Computed values

We ran G0W0@ωB97X-D3(BJ)//ωB97X-D3(BJ) on gaseous La(SMe)3 (name: tris(methanethiolato)lanthanum) (remark: not checked against measurements) and found that its ionization energy of occupied level 1, counted from the highest, degenerate levels grouped is 8.6 eV, its ionization energy of occupied level 2, counted from the highest, degenerate levels grouped is 9.0 eV, its ionization energy of occupied level 3, counted from the highest, degenerate levels grouped is 9.2 eV, its ionization energy of occupied level 4, counted from the highest, degenerate levels grouped is 12.3 eV, its ionization energy of occupied level 5, counted from the highest, degenerate levels grouped is 14.9 eV and its ionization energy of occupied level 6, counted from the highest, degenerate levels grouped is 19.4 eV. We ran G0W0@ωB97X-D3(BJ)//ωB97X-D3(BJ) on gaseous HfCl3(NCO) (name: trichloro(isocyanato)hafnium) (remark: not checked against measurements) and found that its ionization energy of occupied level 1, counted from the highest, degenerate levels grouped is 11.7 eV, its ionization energy of occupied level 2, counted from the highest, degenerate levels grouped is 12.1 eV, its ionization energy of occupied level 3, counted from the highest, degenerate levels grouped is 12.6 eV, its ionization energy of occupied level 4, counted from the highest, degenerate levels grouped is 12.8 eV, its ionization energy of occupied level 5, counted from the highest, degenerate levels grouped is 13.1 eV and its ionization energy of occupied level 6, counted from the highest, degenerate levels grouped is 13.5 eV. We ran G0W0@ωB97X-D3(BJ)//ωB97X-D3(BJ) on gaseous SnH2(NMe2)2 (name: bis(dimethylamido)dihydridotin) and found that its ionization energy of occupied level 1, counted from the highest, degenerate levels grouped is 8.2 eV. When gaseous AlH3(NMe3) (name: trihydrido(trimethylamine)aluminium) is calculated with G0W0@ωB97X-D3(BJ)//ωB97X-D3(BJ), the ionization energy of occupied level 1, counted from the highest, degenerate levels grouped is 10.1 eV. When gaseous Ru(PMe3) (name: (trimethylphosphine)ruthenium) is calculated with G0W0@ωB97X-D3(BJ)//ωB97X-D3(BJ) (remark: not checked against measurements), the ionization energy of occupied level 1, counted from the highest, degenerate levels grouped is 5.3 eV, the ionization energy of occupied level 2, counted from the highest, degenerate levels grouped is 6.4 eV, the ionization energy of occupied level 3, counted from the highest, degenerate levels grouped is 6.7 eV, the ionization energy of occupied level 4, counted from the highest, degenerate levels grouped is 7.7 eV, the ionization energy of occupied level 5, counted from the highest, degenerate levels grouped is 8.4 eV and the ionization energy of occupied level 6, counted from the highest, degenerate levels grouped is 9.9 eV. When gaseous MgMe2 (name: dimethylmagnesium) is calculated with G0W0@ωB97X-D3(BJ)//ωB97X-D3(BJ), the ionization energy of occupied level 1, counted from the highest, degenerate levels grouped is 8.9 eV. We ran G0W0@ωB97X-D3(BJ)//ωB97X-D3(BJ) on gaseous TiMe3 (name: trimethyltitanium) (remark: not checked against measurements) and found that its ionization energy of occupied level 1, counted from the highest, degenerate levels grouped is 7.7 eV, its ionization energy of occupied level 2, counted from the highest, degenerate levels grouped is 9.4 eV, its ionization energy of occupied level 3, counted from the highest, degenerate levels grouped is 10.3 eV, its ionization energy of occupied level 4, counted from the highest, degenerate levels grouped is 10.3 eV, its ionization energy of occupied level 5, counted from the highest, degenerate levels grouped is 13.4 eV and its ionization energy of occupied level 6, counted from the highest, degenerate levels grouped is 13.7 eV. We ran G0W0@ωB97X-D3(BJ)//ωB97X-D3(BJ) on gaseous ZnMe(SiCl3) (name: methyl(trichlorosilyl)zinc) and found that its ionization energy of occupied level 1, counted from the highest, degenerate levels grouped is 9.7 eV. When gaseous GeMe3(OSiMe3) (name: trimethyl(trimethylsiloxy)germane) is calculated with G0W0@ωB97X-D3(BJ)//ωB97X-D3(BJ), the ionization energy of occupied level 1, counted from the highest, degenerate levels grouped is 9.9 eV, the ionization energy of occupied level 2, counted from the highest, degenerate levels grouped is 10.1 eV, the ionization energy of occupied level 3, counted from the highest, degenerate levels grouped is 10.7 eV, the ionization energy of occupied level 4, counted from the highest, degenerate levels grouped is 12.2 eV, the ionization energy of occupied level 5, counted from the highest, degenerate levels grouped is 12.5 eV and the ionization energy of occupied level 6, counted from the highest, degenerate levels grouped is 13.5 eV. When gaseous GaCl2(AsH3) (name: (arsine)dichlorogallium) is calculated with G0W0@ωB97X-D3(BJ)//ωB97X-D3(BJ) (remark: not checked against measurements), the ionization energy of occupied level 1, counted from the highest, degenerate levels grouped is 8.1 eV, the ionization energy of occupied level 2, counted from the highest, degenerate levels grouped is 10.8 eV, the ionization energy of occupied level 3, counted from the highest, degenerate levels grouped is 11.0 eV, the ionization energy of occupied level 4, counted from the highest, degenerate levels grouped is 11.4 eV, the ionization energy of occupied level 5, counted from the highest, degenerate levels grouped is 11.7 eV and the ionization energy of occupied level 6, counted from the highest, degenerate levels grouped is 12.1 eV. We ran G0W0@ωB97X-D3(BJ)//ωB97X-D3(BJ) on gaseous Si2H5(NiPr2) (name: (diisopropylamino)disilane) and found that its ionization energy of occupied level 1, counted from the highest, degenerate levels grouped is 8.1 eV, its ionization energy of occupied level 2, counted from the highest, degenerate levels grouped is 10.7 eV, its ionization energy of occupied level 3, counted from the highest, degenerate levels grouped is 11.3 eV, its ionization energy of occupied level 4, counted from the highest, degenerate levels grouped is 11.9 eV, its ionization energy of occupied level 5, counted from the highest, degenerate levels grouped is 12.0 eV and its ionization energy of occupied level 6, counted from the highest, degenerate levels grouped is 12.2 eV. We ran G0W0@ωB97X-D3(BJ)//ωB97X-D3(BJ) on gaseous SeF (name: selenium monofluoride) (remark: not checked against measurements) and found that its ionization energy of occupied level 1, counted from the highest, degenerate levels grouped is 9.7 eV, its ionization energy of occupied level 2, counted from the highest, degenerate levels grouped is 10.1 eV, its ionization energy of occupied level 3, counted from the highest, degenerate levels grouped is 11.2 eV, its ionization energy of occupied level 4, counted from the highest, degenerate levels grouped is 15.5 eV, its ionization energy of occupied level 5, counted from the highest, degenerate levels grouped is 16.0 eV and its ionization energy of occupied level 6, counted from the highest, degenerate levels grouped is 16.1 eV.